[PET-OMat-S (machine-learned potential)] tetragonal Fe1 Ni4 Pd4 (I4/mmm): lowest ω_opt(Γ) (< 0 if imaginary) = 99.19 cm⁻¹
[MACE-MPA-0 (machine-learned potential)] cubic Au3 O4 Sb1 (P-43n): lowest ω_opt(Γ) (< 0 if imaginary) = -152.4 cm⁻¹
[SevenNet-l3i5+D3(BJ) (machine-learned potential)] orthorhombic In1 S3 Sb1 (Cmc21): lowest ω_opt(Γ) (< 0 if imaginary) = 19.41 cm⁻¹
[optB88-vdW] cubic Li1 Pb1 Rh1 Zr1 (F-43m): lowest ω_opt(Γ) (< 0 if imaginary) = 140.3 cm⁻¹
[HSE] NbTaCo3Ir (R3m) (remark: doubtful): lowest ω_opt(Γ) (< 0 if imaginary) = 85.34 cm⁻¹
[GGA-PBEsol] cubic Fe1 Pb1 Ru1 Zr1 (F-43m): lowest ω_opt(Γ) (< 0 if imaginary) = 164.4 cm⁻¹
[SevenNet-l3i5+D3(BJ) (machine-learned potential)] tetragonal F1 H4 In1 Na2 O4 (P4/nmm): lowest ω_opt(Γ) (< 0 if imaginary) = -32.42 cm⁻¹
[PET-OMat-S (machine-learned potential)] tetragonal Au1 Co2 Pd1 Pt4 (P4mm): lowest ω_opt(Γ) (< 0 if imaginary) = 39.56 cm⁻¹
[rVV10] orthorhombic C2 N2 O3 (Pnma): lowest ω_opt(Γ) (< 0 if imaginary) = -189.4 cm⁻¹
[SevenNet-0+D3(BJ) (machine-learned potential)] orthorhombic Cd1 O3 Zn2 (Cmc21): lowest ω_opt(Γ) (< 0 if imaginary) = 73.16 cm⁻¹
[rVV10] rhombohedral CH6F6N3As (R-3m), at 6 gigapascals: lowest ω_opt(Γ) (< 0 if imaginary) = 93.12 cm⁻¹
[PET-OMat-S (machine-learned potential)] cubic As1 Co1 Cu1 (F-43m): lowest ω_opt(Γ) (< 0 if imaginary) = 181.9 cm⁻¹
[PET-OMAD-S (machine-learned potential)] tetragonal Hg4 S2 Sn1 Te3 (I4mm): lowest ω_opt(Γ) (< 0 if imaginary) = -60.41 cm⁻¹
[GGA-PBEsol] orthorhombic I4 In3 Rb1 (Cmmm): lowest ω_opt(Γ) (< 0 if imaginary) = 12.05 cm⁻¹
[EAM (force field)] tetragonal Ta4 W5 (I4/mmm): lowest ω_opt(Γ) (< 0 if imaginary) = 84.80 cm⁻¹
[SevenNet-l3i5 (machine-learned potential)] monoclinic Ni7 V2 (C2/m): lowest ω_opt(Γ) (< 0 if imaginary) = -71.95 cm⁻¹
[PET-MAD-S 1.6+D3(BJ) (machine-learned potential)] C9H5N (P-1): lowest ω_opt(Γ) (< 0 if imaginary) = 20.85 cm⁻¹
[GGA-PBEsol] hexagonal Hf1 Zr1 (P-6m2): lowest ω_opt(Γ) (< 0 if imaginary) = 79.98 cm⁻¹
[MEAM (force field)] tetragonal Mn4 Ni5 (I4/mmm) (remark: not the ground state): lowest ω_opt(Γ) (< 0 if imaginary) = 158.3 cm⁻¹
[HSE] orthorhombic Bi1 In3 Ni2 (Fmm2): lowest ω_opt(Γ) (< 0 if imaginary) = 77.13 cm⁻¹
[PET-OMat-S+D3(BJ) (machine-learned potential)] monoclinic Hf3 Pt1 S2 Se6 (P2/m): lowest ω_opt(Γ) (< 0 if imaginary) = -41.55 cm⁻¹
[PET-OMat-S (machine-learned potential)] monoclinic Li3 Pt7 (C2/m): lowest ω_opt(Γ) (< 0 if imaginary) = 56.23 cm⁻¹
[SevenNet-0 (machine-learned potential)] Zn3GeO4 (P1): lowest ω_opt(Γ) (< 0 if imaginary) = 63.00 cm⁻¹
[PET-OMat-S (machine-learned potential)] NiPdHg2 (P4/mmm): lowest ω_opt(Γ) (< 0 if imaginary) = 60.98 cm⁻¹
[HSE] hexagonal Co2 In3 Y3 (P-62m): lowest ω_opt(Γ) (< 0 if imaginary) = 79.67 cm⁻¹
[PET-MAD-S 1.6 (machine-learned potential)] AuCuIn2Bi4 (P3m1): lowest ω_opt(Γ) (< 0 if imaginary) = 34.42 cm⁻¹
[r²SCAN] cubic Co2 Zr1 (Fd-3m) (remark: doubtful: the cells may be in different spin or electronic states, so their differences needn't come from the stated change): lowest ω_opt(Γ) (< 0 if imaginary) = 114.0 cm⁻¹
[SevenNet-0 (machine-learned potential)] orthorhombic As1 Hg1 P1 Sr2 (Cmc21) (remark: doubtful: it relaxed to a cell whose proportions differ from the given one's by over 8%): lowest ω_opt(Γ) (< 0 if imaginary) = 31.33 cm⁻¹
[WC] Mg2Y3Al (P-3m1): lowest ω_opt(Γ) (< 0 if imaginary) = 91.30 cm⁻¹
[HSE] tetragonal Ga1 In2 Zr1 (I4/mmm): lowest ω_opt(Γ) (< 0 if imaginary) = 88.28 cm⁻¹
[MACE-MPA-0 (machine-learned potential)] trigonal Co1 Ni2 (P-3m1): lowest ω_opt(Γ) (< 0 if imaginary) = 118.2 cm⁻¹
[GFN1-xTB (tight binding)] monoclinic Pb5 Sn1 Te6 (C2/m): lowest ω_opt(Γ) (< 0 if imaginary) = 37.58 cm⁻¹